Calculated properties

At the HSE06 hybrid DFT level, a Zn atom occupying a Ge lattice site (Zn_Ge) in rutile GeO2 (P42/mnm, No. 136) (lowest formation energy configuration for each q) (remark: not checked against measurements) shows a change in defect formation energy at -1.5% volumetric strain under hydrostatic deformation, charge state -2, Fermi level at the VBM of 191 meV, a change in defect formation energy at +1.5% volumetric strain under hydrostatic deformation, charge state -2, Fermi level at the VBM of -188 meV, an E_form(ε_biax = -2%) − E_form(ε_biax = 0), (001) plane, q = -2, E_F = E_V of 341 meV, an E_form(ε_biax = +2%) − E_form(ε_biax = 0), (001) plane, q = -2, E_F = E_V of -284 meV, a ΔE_f (q = -2, E_F = E_VBM) at -1% strain under uniaxial stress along [100] of 55 meV and a ΔE_f (q = -2, E_F = E_VBM) at +1% strain under uniaxial stress along [100] of -33 meV.

At the HSE06 hybrid DFT level, vanadium (V, which isn't a vacancy) on Ti's site in anatase TiO2 (I41/amd) (in its lowest form at each charge) (remark: the supercell may bias an open shell's anisotropy; not checked against measurements) shows a change in defect formation energy at -1.5% volumetric strain under hydrostatic deformation, charge state -1, Fermi level at the VBM of 25 meV, an E_form(ε_biax = -2%) − E_form(ε_biax = 0), (001) plane, q = -1, E_F = E_V of 204 meV and an E_form(ε = -1%) − E_form(ε = 0), uniaxial σ ∥ [100], q = -1, E_F = E_V, lowest-energy orientation of 23 meV.

At the HSE06 hybrid DFT level, a F–N defect pair (F_O–N_O) in theta-Al2O3 (lowest formation energy configuration for each q) (remark: not checked against measurements) shows a ΔE^f (q = 0, hydrostatic, ΔV/V_0 = -1.5%) of 83 meV, a ΔE^f (q = 0, hydrostatic, ΔV/V_0 = +1.5%) of -83 meV, a change in defect formation energy at -2% biaxial strain in the (001) plane for charge state 0 of 204 meV, a change in defect formation energy at +2% biaxial strain in the (001) plane for charge state 0 of -187 meV, a ΔE_f (q = 0) at -1% strain under uniaxial stress along [100] of 24 meV and a ΔE_f (q = 0) at +1% strain under uniaxial stress along [100] of -24 meV.

According to HSE06 hybrid DFT, a N–N defect pair (N_i–N_i) in AlN (lowest formation energy configuration for each q) (remark: not checked against measurements) has a ΔE^f (q = 0, hydrostatic, ΔV/V_0 = -1.5%) of 360 meV, a ΔE^f (q = 0, hydrostatic, ΔV/V_0 = +1.5%) of -350 meV, a change in defect formation energy at -2% biaxial strain in the (001) plane for charge state 0 of 675 meV, a change in defect formation energy at +2% biaxial strain in the (001) plane for charge state 0 of -649 meV, a formation energy at -1% strain under [100] uniaxial stress relative to the unstrained crystal, charge state 0, energetically most favourable orientation of 16 meV and a formation energy at +1% strain under [100] uniaxial stress relative to the unstrained crystal, charge state 0, energetically most favourable orientation of -168 meV.